Within PBEsol on HSE06 geometries, the oxygen–silicon complex (O(i)–Si(Hf)) in HfO2 (space group Pca2_1, #29) (charge -1, spin 1/2, about C1 symmetry, nucleus: O with 1 Si at 1.77 Å and 2 Hf at 2.15 to 2.34 Å, 2.48 Å from the atom with the most spin) (remark: this charge is never the stable one; the electron may be partly the host's own) is found to have a ¹⁷O isotropic hyperfine coupling constant of -10.9 MHz, an A_dip(¹⁷O) (A∥ = A_iso + 2A_dip) of -7.68 MHz, a ¹⁷O NQCC of -3.85 MHz and an integrated spin magnetization in the atom's Voronoi volume of 0.048 electrons.
The niobium–carbon complex (Nb(Zr)–C(O)) in m-ZrO2 (charge -2, spin 1/2, on the O site with 4 Zr at a mean 2.21 Å, about C1 symmetry, nucleus: O with 2 Zr at 2.05 to 2.12 Å and 1 Nb at 2.10 Å, 2.1 Å from the atom with the most spin) was studied in r2SCAN on HSE06 geometries (remark: in a test radical the isotropic part was over 25% off the all-electron value), where its ¹⁷O isotropic hyperfine coupling constant equals 0.25 MHz and its A_dip(¹⁷O) (A∥ = A_iso + 2A_dip) equals -1.83 MHz.
Gold replacing magnesium in MgO (charge +1, spin 1, about Oh symmetry, nucleus: O with 5 Mg at 2.09 to 2.14 Å and 1 Au at 2.17 Å, 2.17 Å from the atom with the most spin, mean of 6 alike) was studied in DD-PBE0 on HSE06 geometries, where its ¹⁷O isotropic hyperfine coupling constant equals -35.1 MHz, its A_dip(¹⁷O) (A∥ = A_iso + 2A_dip) equals -15.2 MHz, its ¹⁷O NQCC equals -4.94 MHz and its integrated spin magnetization in the atom's Voronoi volume equals 0.168 electrons.
The zinc–hafnium complex (Zn(Ga)–Hf(Ga)) in monoclinic Ga2O3 (charge +1, spin 1/2, on the Ga site with 4 O at a mean 1.84 Å and the Ga site with 6 O at a mean 2.00 Å, about C1 symmetry, nucleus: O with 3 Ga at 1.87 to 2.03 Å, 2.38 Å from the atom with the most spin) was studied in hybrid DFT (HSE06), where its ¹⁷O isotropic hyperfine coupling constant equals -56.7 MHz, its A_dip(¹⁷O) (A∥ = A_iso + 2A_dip) equals -43.3 MHz, its ¹⁷O NQCC equals 0.89 MHz, its EFG asymmetry parameter η equals 0.10, its integrated spin magnetization in the atom's Voronoi volume equals 0.257 electrons and its integrated s spin density inside the atomic PAW sphere equals 0.009 electrons.
Li on Zn's site next to Li on Zn's site in wurtzite ZnO (space group P63mc) (charge -1, spin 1/2, about C1 symmetry, nucleus: O with 4 Zn at 1.95 to 1.99 Å, 3.06 Å from the atom with the most spin) was studied in DD-PBE0 on HSE06 geometries, where its ¹⁷O isotropic hyperfine coupling constant equals -2.53 MHz, its A_dip(¹⁷O) (A∥ = A_iso + 2A_dip) equals -4.46 MHz, its ¹⁷O NQCC equals -0.46 MHz and its integrated spin magnetization in the atom's Voronoi volume equals 0.023 electrons.
Cobalt replacing yttrium in cubic Y2O3 (charge -2, spin 1, on the Y site with 6 O at a mean 2.28 Å, about C1 symmetry, nucleus: O with 1 Co at 2.09 Å and 3 Y at 2.22 to 2.29 Å, 2.09 Å from the atom with the most spin) was studied in hybrid DFT (HSE06), where its ¹⁷O isotropic hyperfine coupling constant equals -7.25 MHz, its A_dip(¹⁷O) (A∥ = A_iso + 2A_dip) equals -1.60 MHz, its ¹⁷O NQCC equals -2.06 MHz, its EFG asymmetry parameter η equals 0.26, its integrated spin magnetization in the atom's Voronoi volume equals 0.015 electrons and its integrated s spin density inside the atomic PAW sphere equals 0.002 electrons.
Within DD-PBE0 on HSE06 geometries, the magnesium–magnesium complex (Mg(Al)–Mg(Al)) in alpha-Al2O3 (charge +1, spin 3/2, about C1 symmetry, nucleus: O with 4 Al at 1.87 to 2.04 Å, 2.49 Å from the atom with the most spin) (remark: the ground state is unsure) is found to have a ¹⁷O isotropic hyperfine coupling constant of -6.88 MHz, an A_dip(¹⁷O) (A∥ = A_iso + 2A_dip) of -8.16 MHz, a ¹⁷O NQCC of -0.97 MHz and an integrated spin magnetization in the atom's Voronoi volume of 0.139 electrons.
Within PBEsol on HSE06 geometries, antimony replacing hafnium in ordered Hf0.5Zr0.5O2 (space group Pc, #7) (polar orthorhombic phase, Hf and Zr in alternate (001) planes, charge 0, spin 1/2, about C1 symmetry, nucleus: O with 1 Hf at 2.06 Å, 1 Sb at 2.08 Å and 1 Zr at 2.19 Å, 2.08 Å from the atom with the most spin) (remark: this charge is never the stable one) is found to have a ¹⁷O isotropic hyperfine coupling constant of -32.4 MHz, an A_dip(¹⁷O) (A∥ = A_iso + 2A_dip) of -10.4 MHz, a ¹⁷O NQCC of -3.48 MHz and an integrated spin magnetization in the atom's Voronoi volume of 0.067 electrons.
Hf on Si's site next to N on O's site in α-quartz SiO2 (space group P3221) (charge +2, spin 1/2, about C1 symmetry, nucleus: O with 1 N at 1.32 Å and 1 Si at 1.74 Å, 1.32 Å from the atom with the most spin) was studied in PBEsol on HSE06 geometries, where its ¹⁷O isotropic hyperfine coupling constant equals -15.0 MHz, its A_dip(¹⁷O) (A∥ = A_iso + 2A_dip) equals -51.0 MHz, its ¹⁷O NQCC equals -12.1 MHz and its integrated spin magnetization in the atom's Voronoi volume equals 0.295 electrons.
Within DD-PBE0 on HSE06 geometries, nickel replacing titanium in rutile (TiO2) (charge -2, spin 1, about D2h symmetry, nucleus: O with 3 Ti at 1.94 to 1.97 Å, 4.53 Å from the atom with the most spin, mean of 2 alike) is found to have a ¹⁷O isotropic hyperfine coupling constant of -0.41 MHz, an A_dip(¹⁷O) (A∥ = A_iso + 2A_dip) of -0.28 MHz, a ¹⁷O NQCC of 1.41 MHz and an integrated spin magnetization in the atom's Voronoi volume of 0.002 electrons.
Within PBEsol on HSE06 geometries, chromium replacing germanium in tetragonal GeO2 (charge +1, spin 1/2, about D2h symmetry, nucleus: O with 3 Ge at 1.87 to 1.92 Å, 3.34 Å from the atom with the most spin, mean of 4 alike) is found to have a ¹⁷O isotropic hyperfine coupling constant of -0.90 MHz, an A_dip(¹⁷O) (A∥ = A_iso + 2A_dip) of -0.23 MHz, a ¹⁷O NQCC of 7.75 MHz and an integrated spin magnetization in the atom's Voronoi volume of -0.001 electrons.
Within r2SCAN on HSE06 geometries, lanthanum replacing hafnium in zircon-type HfSiO4 (charge 0, spin 1/2, about C1 symmetry, nucleus: O with 1 Si at 1.65 Å and 1 Hf at 2.09 Å, with the most spin) (remark: the defect's images may have set the spin's place; in a test radical the isotropic part was over 25% off the all-electron value) is found to have a ¹⁷O isotropic hyperfine coupling constant of -78.3 MHz and an A_dip(¹⁷O) (A∥ = A_iso + 2A_dip) of -81.3 MHz.